Simulation summary

| Formula | Space group | Functional | Calculated minimum vertical band gap [eV] |
|---|---|---|---|
| HgF2 | Fm-3m | LDA | 1.038 |